According to DFT (PBE), trigonal W2CO (11-20) (P3m1, trigonal) (8.8 Å film) (remark: doubtful: it includes the strain energy of another functional's geometry) has a surface energy σ of 0.55 J m⁻².

At the EAM (force field) level, Pt3Ag2Au (P4/mmm) shows a cell volume per atom of 15.8 Å³ per atom.

At the DFT-LDA level, monoclinic ordered IrPtGe0.5Si1.5 (Pm, monoclinic) shows a D(E) averaged from about 0.4 eV below to about 0.4 eV above EF of 0.169 states/eV per atom.

According to PW91, tetragonal VMnC (100) (I-4m2, tetragonal) (7.9 Å film) (remark: doubtful) has a work function Φ of 4.33 eV.

According to SevenNet-0 (machine-learned potential), Zr4CN3 (C2/m) has a lowest zone-center optical phonon frequency (negative if imaginary) of 130.3 cm^-1.

According to DFT (PBEsol), the point defect Ga_Si in CrB-type CaSi (1 in 16) has a unit cell dimension a of 4.479 Å, a cell parameter along the b axis of 10.67 Å, a c-axis length of 3.891 Å, a ⟨d⟩ from the doped site to its 2 NNs of 2.503 Å and a volumetric strain based on volume per atom of 0.733 %.

At the MACE-MPA-0 (machine-learned potential) level, monoclinic In4ScAlN6 (Cm, monoclinic) shows an enthalpy of formation of -0.47 eV atom⁻¹.

At the DFT (PBEsol) level, tetragonal ordered Mg0.5Zn0.5O (P4/mmm, tetragonal) shows a unit cell dimension a of 3.004 Å, a c-axis length of 4.239 Å, a ρ_calc of 5.284 g/cm³, an avg. NN distance rNN of 2.119 Å and a Mg–neighbour distance averaged over the 6 closest atoms of 2.122 Å.

According to DFT (PBE), the point defect In_Ge (next to 1 Ge and 3 Sn) in rhombohedral ordered Sn0.25Ge0.75 (R3m, rhombohedral) (1 in 21) has a ΔE_sub of 0.72 eV.

At the PBE+D3(BJ) level, monoclinic Al2GaSe2S (Cm, monoclinic) (remark: doubtful) shows an electron effective mass m* of 0.45 m₀.

According to DFT (PBEsol), MgZn3S3Te (P3m1) has a unit cell dimension a of 3.971 Å and a c-axis length of 12.96 Å.

At the SCAN level, Ga substituting for Pb in PbNbO3 (Pm-3m) (1 in 8) (remark: doubtful: it includes the strain energy of another functional's geometry) shows a ΔE_sub of -0.58 eV.

At the HSE03 level, Al3InGa2Sb6 (P1) (remark: doubtful: it includes the strain energy of another functional's geometry) shows an energy relative to the composition-weighted average of In2GaSb3 and Al2GaSb3 in their Cc forms of 2.934 meV atom⁻¹.

According to rev-vdW-DF2, CoCuAl2 (P4/mmm) has a D(E) averaged from about 0.2 eV below to about 0.2 eV above EF of 0.475 states/eV per atom, a Fermi velocity averaged over the Fermi surface of 4.475 10⁵ m/s and a largest local spin magnetic moment μ_spin of 0.000 μB.

According to r2SCAN meta-GGA, the point defect V_Mo^{0} (site 1 of 2) in hexagonal Mo3CrN4 (P-6m2, hexagonal) (32-atom cell, from the pure elements) has a formation enthalpy of 1.41 eV.

According to DFT (PBEsol), Zr2CS MAX phase (11-20) (P63/mmc, hexagonal) (5.1 Å film) has a D(E) averaged from about 0.2 eV below to about 0.2 eV above EF of 0.470 states/eV per atom.

At the revTPSS level, monoclinic ordered Cs2Te0.5Se2.5 (Cm, monoclinic) shows a theoretical energy gap of 0.93 eV.

At the MACE-MPA-0 (machine-learned potential) level, monoclinic ordered In0.2Al0.8P0.5Sb0.4As0.1 (Cm, monoclinic) shows a cell volume per atom of 25.2 Å³ per atom.

At the DFT-LDA level, the point defect In_i^{0} in hexagonal InAlS3 (P63/mmc, hexagonal) (30-atom cell) shows a maximum host-atom displacement of 1.242 Å.

At the DFT (PBEsol) level, rhombohedral ordered Sn0.5Ge0.5 (0001) (R-3m, rhombohedral) (14.1 Å film, hydrogen-capped) shows a work function Φ of 4.45 eV.

At the DFT (PBEsol) level, the point defect Cl_Te (next to 3 Ti) in a sheet of TiPtSe2Te2 (1 in 8) shows a unit cell dimension a of 3.729 Å, a thickness excluding van der Waals radii of 9.119 Å, a ⟨d⟩ from the doped site to its 3 NNs of 2.567 Å and a relative variation of the area per atom of -2.625 %.

At the GFN1-xTB (tight binding) level, orthorhombic CoNi2Si6 (Fmmm, orthorhombic) shows a cell volume per atom of 14.4 Å³ per atom.

At the HSE06@PBE level, InP shows a theoretical energy gap of 1.33 eV. Measurements on it find a band gap of 1.35 eV (cubic (-43m)).

According to DFT (PBE), the point defect V_Na^{0} (site 3 of 3) in monoclinic Na5AgF6 (P2/m, monoclinic) (24-atom cell, from the pure elements) has a formation enthalpy of 4.05 eV.